Formula & Functional & Remark & Reaction threshold energy from thermochemistry at 0 K [eV] \\
\hline
the gas-phase ion-pair formation e⁻ + Rh(CO)(NO) → Rh(CO)⁺ + NO⁻ + e⁻ & CCSD(T)//ωB97X-D3(BJ) & not checked against measurements; some of this molecule's thresholds have a large triples correction & 10.37 \\